1. AlZr$_4$ (space group I4/m, tetragonal), (001) slab, 4.2 Å slab: optB88-vdW (remark: doubtful: it includes the strain energy of another functional's geometry) surface energy γ 1.6 J/m2
2. Pd$_8$Rh (space group I4/mmm, tetragonal), point defect $\mathrm{Rh_{Pd}}$ (q = 0) (next to 10 Pd and 2 Rh), 27-atom supercell, Rh-rich conditions: PET-MAD-S 1.6 (machine-learned potential) energy of formation 0.1 eV
3. AlC$_3$Nb$_4$ (space group P6$_3$/mmc, hexagonal): DFT (PBEsol) electronic density of states near the Fermi level (within about 0.4 eV) 0.309 states/eV per atom
4. Ca$_2$GeSnSr$_4$Te$_8$ (space group C2/m, monoclinic): DFT (PBEsol) ΔE$_{mix}$ vs. P2/m Sr$_2$CaSnTe$_4$ and P2/m Sr$_2$CaGeTe$_4$ 2.115 meV per atom
5. ordered InAs$_{0.5}$Sb$_{0.5}$ (space group Pmc2$_1$, orthorhombic), (110) slab, 7.7 Å slab: r2SCAN meta-GGA surface energy γ 0.4 J/m2
6. Cu$_3$Ir (space group P6$_3$/mmc, hexagonal): TASK electronic density of states near the Fermi level (within about 0.2 eV) 0.824 states/eV per atom
7. CaClNSr (space group R3m, rhombohedral), (11$\bar{2}$0) slab, 3.7 Å slab: DFT (PBEsol) electron affinity (EA) 1.6 eV
8. Nb$_2$Pd (space group Fmmm, orthorhombic), (100) slab, 5.4 Å slab: HISS+SOC (remark: doubtful: it includes the strain energy of another functional's geometry) surface energy γ 2.4 J/m2
9. Ag$_5$La (space group F$\bar{4}$3m, cubic), point defect $\mathrm{B_{i}}$ (q = 0), 24-atom supercell, La-rich conditions: MACE-MPA-0 (machine-learned potential) energy of formation 2.0 eV
10. BaTiO3 (space group C2/m), (001) surface, 12.1 Å film: r2SCAN meta-GGA surface energy γ 0.7 J/m2
11. AuIn$_2$La$_3$Mg$_3$ (space group P$\bar{6}$2m, hexagonal): DFT (PBEsol) lowest q = 0 optical phonon frequency ν$_{opt}$ (minus sign if imaginary) 59.88 1/cm
12. Co$_4$MoRh$_2$W (space group Amm2, orthorhombic), point defect $\mathrm{Co_{W}}$ (q = 0), 32-atom cell, μ$_i$ = μ$_i$(pure element): DFT (PBEsol) energy of formation 1.4 eV
13. ordered AlP$_{0.6}$Sb$_{0.4}$ (space group Imm2, orthorhombic): r2SCAN meta-GGA crystal density 3.301 g/cm3, average nearest-neighbor distance 2.424 Å, lattice parameter a 4.061 Å, unit-cell parameter b 20.44 Å, c-axis length 5.712 Å, average distance between Al and its 4 nearest neighbours 2.495 Å
14. O$_6$Ru$_2$Sr (space group P$\bar{3}$1m, trigonal), point defect $\mathrm{Ir_{Ru}}$, 1-in-6 replacement: mBEEF M$_{tot}$ per cell 1 μB, maximum local spin moment 1.793 μB
15. Ag$_2$LaPd$_4$ (space group I4/mmm, tetragonal), point defect $\mathrm{In_{Ag}}$, 1-in-8 replacement: DFT (PBEsol) electronic density of states near the Fermi level (within about 0.4 eV) 0.392 states/eV per atom
16. SrCoRuGe2 (space group I-4m2): r2SCAN meta-GGA calculated band gap E$_g$ 0.0 eV
17. ordered In$_{0.5}$Al$_{0.5}$Se (space group Cc, monoclinic), (010) slab, 8.7 Å slab: BEEF-vdW (remark: doubtful: it includes the strain energy of another functional's geometry) surface energy γ 0.2 J/m2
18. Ba$_2$Ga$_6$IrRu (space group Fm$\bar{3}$m, cubic): HISS electronic density of states near the Fermi level (within about 0.4 eV) 0.308 states/eV per atom
19. Sn3Ge3Se4Te2 (space group Cm): DFT-LDA B$_0$ 44 GPa
20. BeCd$_4$Te$_5$ (space group Cm, monoclinic): BEEF-vdW calculated largest eigenvalue gap in the neighborhood of the Fermi level 0.988 eV, calculated electronic gap between occupied and empty levels 0.988 eV
21. chromium disulfide (space group R3m, rhombohedral), point defect $\mathrm{Va_{Cr}}$ (q = 0), 48 atoms/cell: DFT-LDA M$_{tot}$ per cell 3.998 μB, maximum local spin moment 0.545 μB
22. Mg3Cd5Se8 (space group Pm), neutral Se vacancy (site 1 of 6), 32-atom cell, from the pure elements: r2SCAN meta-GGA energy of formation 3.1 eV
23. C$_{15}$Nb$_{13}$Sc$_2$Ta$_{15}$ (space group Cm, monoclinic), well-separated dopants: HSE06 hybrid DFT (remark: doubtful: it includes the strain energy of another functional's geometry) pairwise interaction energy ΔE$_{int}$ (positive = repulsive) -0.030 eV
24. AlSiTa$_4$ (space group I422, tetragonal): DFT (PBEsol) heat of formation -0.4 eV per atom